DFT results

Task: estimate the r2SCAN+U result for MnInTeO6 [Pc].
Answer: calculated VBM–CBM gap 0.9 eV

Q: What does HSE06 give for Ca2Ga2O5 [Pbca]?
A: The calculated VBM–CBM gap is 4.9 eV.